{"compound": "tetragonal Hf5 Si4", "space_group": "P41212", "system": "Sn incorporated on the Si sublattice (Sn_Si) (site 1 of 2), substitution level 1/16", "method": "r²SCAN", "density of states within about 0.4 eV of the Fermi energy [states/eV per atom]": 0.479}
{"compound": "hexagonal B6 Mo1 Zr2(10-10) surface", "space_group": "P6/mmm", "system": "4.6 Å slab", "method": "HSE06", "density of states within about 0.2 eV of the Fermi energy [states/eV per atom]": 0.302}
{"compound": "trigonal Ca1 Cu2 Ga2 Sc1(11-20) surface", "space_group": "P-3m1", "system": "6.4 Å slab", "method": "vdW-DF", "remark": "doubtful: it includes the strain energy of another functional's geometry", "specific surface energy [J m⁻²]": 1.4}
{"compound": "tetragonal Al1 In4 Ti5(101) surface", "space_group": "P4/mmm", "system": "8.7 Å slab", "method": "HSEsol", "density of states within about 0.2 eV of the Fermi energy [states/eV per atom]": 0.495}
{"compound": "tetragonal Au1 Cu4 Pd3 Sn4", "space_group": "I4mm", "method": "PBEsol", "energy relative to the composition-weighted average of PdCuSn and AuCuSn in their P4/nmm forms [meV atom⁻¹]": 4.213}
{"compound": "Mo3CrC4", "space_group": "Imm2", "method": "r²SCAN", "E_form [eV atom⁻¹]": -0.1}
{"compound": "Mg2Pb3S3Se2", "space_group": "C2/m", "system": "Br substituting for S (next to 3 Mg and 3 Pb), 1 in 9", "method": "GAM", "remark": "doubtful: it relaxed to a cell whose proportions differ from the given one's by over 8%", "calculated widest band gap in the vicinity of the Fermi level [eV]": 1.009, "calculated occupied-unoccupied gap [eV]": 0.000}
{"compound": "MoNi14Ge", "space_group": "P4/mmm", "system": "Cu substituting for Ni (site 4 of 5), 1 in 28", "method": "PBEsol", "density of states within about 0.4 eV of the Fermi energy [states/eV per atom]": 1.419, "total spin moment m_s of the cell [μB]": 5.463, "maximum local spin moment [μB]": 0.534}
{"compound": "KVS2O8", "space_group": "R-3", "system": "N substituting for O (4-fold site), 1 in 32", "method": "HSE06", "calculated occupied-unoccupied gap [eV]": 0.543, "total spin moment m_s of the cell [μB]": 7, "maximum local spin moment [μB]": 1.868}
{"compound": "rhombohedral F6 Pb1 Pd1", "space_group": "R-3", "method": "HSE06", "calculated widest band gap in the vicinity of the Fermi level [eV]": 3.547, "calculated occupied-unoccupied gap [eV]": 3.547}
{"compound": "CoNi2", "system": "(001) film, about 12 Å thick ({111} on the underlying cubic axes)", "method": "HSE06", "calculated VBM–CBM gap [eV]": 0.0}
{"compound": "monoclinic La2 O9 Si1 Ti2", "space_group": "C2/m", "system": "In incorporated on the Ti sublattice (In_Ti) (site 1 of 2), substitution level 1/4", "method": "r²SCANh", "remark": "doubtful", "calculated widest band gap in the vicinity of the Fermi level [eV]": 3.606, "total spin moment m_s of the cell [μB]": 1}